{"formula": "Cu4Au4Ge", "sg": "I4/mmm", "xc": "DFT-r2SCAN", "number of electrons in occupied 4p states per Ge atom": 3.0, "Ge 4p-band center vs. E_F (occupied states) [eV]": -4.41}
{"formula": "Sr2MgCu3As4", "sg": "P-4m2", "xc": "DFT-r2SCAN", "number of electrons in occupied 3d states per Cu atom": 9.8, "Cu 3d-band center vs. E_F (occupied states) [eV]": -3.10, "number of electrons in occupied 4s states per As atom": 1.8, "As 4s-band center vs. E_F (occupied states) [eV]": -11.17, "number of electrons in occupied 4p states per As atom": 4.4, "As 4p-band center vs. E_F (occupied states) [eV]": -3.29}
{"formula": "SrRhCuGe2", "sg": "I-4m2", "xc": "DFT-r2SCAN", "number of electrons in occupied 4d states per Rh atom": 8.5, "Rh 4d-band center vs. E_F (occupied states) [eV]": -2.64, "number of electrons in occupied 3d states per Cu atom": 9.7, "Cu 3d-band center vs. E_F (occupied states) [eV]": -3.43, "number of electrons in occupied 4s states per Ge atom": 1.5, "Ge 4s-band center vs. E_F (occupied states) [eV]": -8.91}
{"formula": "Ni2Rh2Zn3", "sg": "C2/m", "xc": "DFT-r2SCAN", "number of electrons in occupied 3d states per Ni atom": 9.0, "Ni 3d-band center vs. E_F (occupied states) [eV]": -1.53, "number of electrons in occupied 4d states per Rh atom": 8.7, "Rh 4d-band center vs. E_F (occupied states) [eV]": -2.31, "number of electrons in occupied 3d states per Zn atom": 10, "Zn 3d-band center vs. E_F (occupied states) [eV]": -7.19}
{"formula": "Hg2P3Cl", "sg": "C2/c", "xc": "DFT-r2SCAN", "number of electrons in occupied 5d states per Hg atom": 9.9, "normalized first moment of the occupied Hg 5d projected density of states about the VBM [eV]": -6.75, "number of electrons in occupied 3p states per P atom": 3.6, "number of electrons in occupied 3p states per Cl atom": 5.7, "normalized first moment of the occupied Cl 3p projected density of states about the VBM [eV]": -2.27}
{"formula": "Pd7P2Te", "sg": "I4/mmm", "xc": "DFT-r2SCAN", "number of electrons in occupied 5p states per Te atom": 4.0, "Te 5p-band center vs. E_F (occupied states) [eV]": -4.76}
{"formula": "Tl2Pb2OsO6", "sg": "C2/m", "xc": "DFT-r2SCAN", "number of electrons in occupied 6p states per Pb atom": 1.0, "Pb 6p-band center vs. E_F (occupied states) [eV]": -4.54, "number of electrons in occupied 5d states per Os atom": 5.2, "Os 5d-band center vs. E_F (occupied states) [eV]": -4.98, "number of electrons in occupied 2p states per O atom": 4.9, "O 2p-band center vs. E_F (occupied states) [eV]": -3.98}
{"formula": "ScPd2Sn2", "sg": "Pmmn", "xc": "DFT-r2SCAN", "number of electrons in occupied 5p states per Sn atom": 2.8, "Sn 5p-band center vs. E_F (occupied states) [eV]": -3.34}
{"formula": "CeAuSn", "sg": "P6_3mc", "xc": "DFT-r2SCAN", "number of electrons in occupied 5d states per Ce atom": 2.2, "normalized first moment of the occupied Ce 5d projected density of states about the VBM [eV]": -2.79, "number of electrons in occupied 4f states per Ce atom": 1.2, "normalized first moment of the occupied Ce 4f projected density of states about the VBM [eV]": -0.65, "number of electrons in occupied 5d states per Au atom": 9.5, "normalized first moment of the occupied Au 5d projected density of states about the VBM [eV]": -5.16}
{"formula": "TiPt2Cu", "sg": "Pmmn", "xc": "DFT-r2SCAN", "number of electrons in occupied 3d states per Ti atom": 2.8, "Ti 3d-band center vs. E_F (occupied states) [eV]": -2.66, "number of electrons in occupied 5d states per Pt atom": 9.0, "Pt 5d-band center vs. E_F (occupied states) [eV]": -3.79, "number of electrons in occupied 3d states per Cu atom": 9.7, "Cu 3d-band center vs. E_F (occupied states) [eV]": -2.89}
{"formula": "Nd2CuScS5", "sg": "Cmc2_1", "xc": "DFT-r2SCAN", "number of electrons in occupied 5d states per Nd atom": 1.8, "number of electrons in occupied 3d states per Cu atom": 9.7, "normalized first moment of the occupied Cu 3d projected density of states about the VBM [eV]": -2.15, "number of electrons in occupied 3d states per Sc atom": 1.7, "number of electrons in occupied 3p states per S atom": 4.8, "normalized first moment of the occupied S 3p projected density of states about the VBM [eV]": -3.45}
{"formula": "ZnMnScS4", "sg": "Imma", "xc": "DFT-r2SCAN", "number of electrons in occupied 3d states per Zn atom": 10, "Zn 3d-band center vs. E_F (occupied states) [eV]": -7.08, "number of electrons in occupied 3d states per Mn atom": 5.2, "Mn 3d-band center vs. E_F (occupied states) [eV]": -3.55, "number of electrons in occupied 3d states per Sc atom": 1.6, "number of electrons in occupied 3p states per S atom": 4.9}
{"formula": "CaFe3O5", "sg": "Cmcm", "xc": "r2SCAN+U", "number of electrons in occupied 3d states per Fe atom": 5.8, "normalized first moment of the occupied Fe 3d projected density of states about the VBM [eV]": -5.53, "number of electrons in occupied 2p states per O atom": 5.2, "normalized first moment of the occupied O 2p projected density of states about the VBM [eV]": -3.78}
{"formula": "Au2CuGa", "sg": "Amm2", "xc": "DFT-r2SCAN", "number of electrons in occupied 4p states per Ga atom": 2.5, "Ga 4p-band center vs. E_F (occupied states) [eV]": -4.55}
{"formula": "ZnAl2B28", "sg": "P1", "xc": "DFT-r2SCAN", "number of electrons in occupied 3d states per Zn atom": 10, "normalized first moment of the occupied Zn 3d projected density of states about the VBM [eV]": -7.56, "number of electrons in occupied 3p states per Al atom": 1.3, "normalized first moment of the occupied Al 3p projected density of states about the VBM [eV]": -7.82, "number of electrons in occupied 2p states per B atom": 2.4, "normalized first moment of the occupied B 2p projected density of states about the VBM [eV]": -5.00}
{"formula": "UFe8Al4", "sg": "I4/mmm", "xc": "DFT-r2SCAN", "number of electrons in occupied 6d states per U atom": 3.3, "U 6d-band center vs. E_F (occupied states) [eV]": -2.70, "number of electrons in occupied 5f states per U atom": 2.9, "U 5f-band center vs. E_F (occupied states) [eV]": -0.60, "number of electrons in occupied 3d states per Fe atom": 6.7, "Fe 3d-band center vs. E_F (occupied states) [eV]": -2.53}
{"formula": "Ba6BiSe2I3", "sg": "C2/m", "xc": "r2SCAN+rVV10", "number of electrons in occupied 4p states per Se atom": 5.4, "Se 4p-band center vs. E_F (occupied states) [eV]": -3.86, "number of electrons in occupied 5p states per I atom": 5.7, "I 5p-band center vs. E_F (occupied states) [eV]": -5.54}
{"formula": "C6H6AgN3O5", "sg": "P-1", "xc": "r2SCAN+rVV10", "number of electrons in occupied 4d states per Ag atom": 9.8, "normalized first moment of the occupied Ag 4d projected density of states about the VBM [eV]": -1.74, "number of electrons in occupied 2p states per C atom": 2.3, "normalized first moment of the occupied C 2p projected density of states about the VBM [eV]": -5.71, "number of electrons in occupied 2p states per O atom": 4.6, "normalized first moment of the occupied O 2p projected density of states about the VBM [eV]": -3.94}
{"formula": "Gd3ScO6", "sg": "R-3", "xc": "DFT-r2SCAN", "number of electrons in occupied 2p states per O atom": 4.9, "normalized first moment of the occupied O 2p projected density of states about the VBM [eV]": -1.52}
{"formula": "Y8SnGe3Te4", "sg": "R-3m", "xc": "r2SCAN+rVV10", "number of electrons in occupied 4s states per Ge atom": 1.4, "Ge 4s-band center vs. E_F (occupied states) [eV]": -7.81, "number of electrons in occupied 4p states per Ge atom": 3.3, "Ge 4p-band center vs. E_F (occupied states) [eV]": -1.36, "number of electrons in occupied 5s states per Te atom": 1.7, "Te 5s-band center vs. E_F (occupied states) [eV]": -11.80}
{"formula": "Cm2Tl3Pb3", "sg": "Pmmm", "xc": "DFT-r2SCAN", "occupation number n_6d per Cm atom": 2.2, "centroid of the occupied Cm 6d PDOS (E_F = 0) [eV]": -2.62, "occupation number n_5f per Cm atom": 7.1, "centroid of the occupied Cm 5f PDOS (E_F = 0) [eV]": -4.12, "number of electrons in occupied 6s states per Tl atom": 1.4, "Tl 6s-band center vs. E_F (occupied states) [eV]": -6.13}
{"formula": "Cr4InAlC2", "sg": "P-6m2", "xc": "DFT-r2SCAN", "number of electrons in occupied 3p states per Al atom": 2.2, "Al 3p-band center vs. E_F (occupied states) [eV]": -3.37, "number of electrons in occupied 2p states per C atom": 3.3, "C 2p-band center vs. E_F (occupied states) [eV]": -4.64}
{"formula": "Cs2Hg2PdCl8", "sg": "C2/m", "xc": "r2SCAN+rVV10", "number of electrons in occupied 5p states per Cs atom": 6.0, "normalized first moment of the occupied Cs 5p projected density of states about the VBM [eV]": -6.56, "number of electrons in occupied 5d states per Hg atom": 9.9, "normalized first moment of the occupied Hg 5d projected density of states about the VBM [eV]": -6.06, "number of electrons in occupied 4d states per Pd atom": 8.8, "normalized first moment of the occupied Pd 4d projected density of states about the VBM [eV]": -1.33}
{"formula": "C13H10BrN3O3", "sg": "P-1", "xc": "r2SCAN+rVV10", "number of electrons in occupied 2p states per N atom": 3.5, "normalized first moment of the occupied N 2p projected density of states about the VBM [eV]": -4.43, "number of electrons in occupied 4p states per Br atom": 5.0, "normalized first moment of the occupied Br 4p projected density of states about the VBM [eV]": -2.47}